Computed values

Task: estimate the HISS result for Y3MnAl3Ge2 (space group P-62m) (remark: not the ground state).
Answer: theoretical VBM–CBM gap 0.00 eV

Q: What does HSE03 give for the (0001) Zr4Mg3 surface (space group P6_3/m, no. 176) (7.5 Å thick film)?
A: The theoretical VBM–CBM gap is 0.00 eV.

Q: What does SCAN0 give for Rh4As4TeSe3 (space group R3, no. 146)?
A: The theoretical VBM–CBM gap is 2.14 eV.

Task: estimate the r2SCAN+rVV10 result for MoWSi6C8 (space group Amm2).
Answer: theoretical VBM–CBM gap 0.00 eV